Calculated properties

Formula; Space group; System; Theory; Remark; Substitutional energy [eV]
SrIn₂SnO₆; R3; Ba incorporated on the Sr sublattice, 1 in 4; optB88-vdW; doubtful: it includes the strain energy of another functional's geometry; 0.58
alpha-Ti₃C₂Si; -; Sb incorporated on the Si sublattice, 1 in 8; r²SCAN+SOC; -; 0.40
SrZnSb₂; P4/nmm; Ca incorporated on the Sr sublattice, 1 in 8; HSE06; -; 0.30
Ba₄AgZn; P4/mmm; Cd incorporated on the Zn sublattice, 1 in 4; PBEsol; -; -0.26
TaVO5; Pnma; Pd substituting for V, 1 in 4; MS-B86bl; doubtful: it includes the strain energy of another functional's geometry; 10.67
V2MoB6; P6/mmm; W substituting for V, 1 in 6; mBEEF; doubtful: it includes the strain energy of another functional's geometry; 2.10
Rb₂PtBr₂I₄; I4/mmm; Se incorporated on the Br sublattice, 1 in 8; AM05; doubtful: it includes the strain energy of another functional's geometry; 1.67
δ-AuSn; P6₃/mmc; Ni incorporated on the Au sublattice, 1 in 16; LDA; doubtful: it includes the strain energy of another functional's geometry; 0.03